Computed values

[HSE06 + spin-orbit coupling] calcite (CaCO3), conduction-band electrons: Seebeck coefficient at 900 K (doping 1e+18 per cm³) = -802 μV/K, Seebeck coefficient at 900 K (doping 1e+19 per cm³) = -603 μV/K, Seebeck coefficient at 900 K (doping 1e+20 per cm³) = -406 μV/K, Seebeck coefficient at 900 K (doping 1e+21 per cm³) = -217 μV/K
[HSE06 + spin-orbit coupling] BaCaGa4O8 (space group #44), conduction-band electrons: Seebeck coefficient at 900 K (doping 1e+18 per cm³) = -510 μV/K, Seebeck coefficient at 900 K (doping 1e+19 per cm³) = -314 μV/K, Seebeck coefficient at 900 K (doping 1e+20 per cm³) = -137 μV/K
[HSE06 + spin-orbit coupling] MgBeSn2As4 (space group #82), valence-band holes: Seebeck coefficient at 900 K (doping 1e+18 per cm³) = 631 μV/K, Seebeck coefficient at 900 K (doping 1e+19 per cm³) = 436 μV/K, Seebeck coefficient at 900 K (doping 1e+20 per cm³) = 250 μV/K, Seebeck coefficient at 900 K (doping 1e+21 per cm³) = 110 μV/K
[r2SCAN + spin-orbit coupling] C8H6Br2HgN4 (space group P21/c), electrons: Seebeck coefficient at 900 K (doping 1e+18 per cm³) = -732 μV/K, Seebeck coefficient at 900 K (doping 1e+19 per cm³) = -534 μV/K, Seebeck coefficient at 900 K (doping 1e+20 per cm³) = -334 μV/K, Seebeck coefficient at 900 K (doping 1e+21 per cm³) = -127 μV/K